First-principles data

We ran an optimally tuned hybrid (PBE-based) on TlAlO2 in R32, No. 155 and found that its tuned short-range Fock exchange fraction α is 27.6 % and its mean-square spread of the Wannier orbital chosen for optimal tuning is 1.25 Å².
We ran an optimally tuned hybrid (PBE-based) on sodium lanthanum sulfide in P2/m, No. 10 and found that its tuned short-range Fock exchange fraction α is 34.5 % and its mean-square spread of the Wannier orbital chosen for optimal tuning is 2.27 Å².
We ran an optimally tuned hybrid (PBE-based) on vacancy-ordered double perovskite cesium hafnium bromide in Fm-3m, No. 225 and found that its tuned short-range Fock exchange fraction α is 44.9 % and its mean-square spread of the Wannier orbital chosen for optimal tuning is 2.04 Å².
When BeAu2I4 in I4_1/a, No. 88 is calculated with an optimally tuned hybrid (PBE-based), the tuned short-range Fock exchange fraction α is 43.2 % and the mean-square spread of the Wannier orbital chosen for optimal tuning is 2.34 Å².
When CaPb2O2Br2 in C2/m, No. 12 is calculated with an optimally tuned hybrid (PBE-based), the tuned short-range Fock exchange fraction α is 18.4 % and the mean-square spread of the Wannier orbital chosen for optimal tuning is 2.63 Å².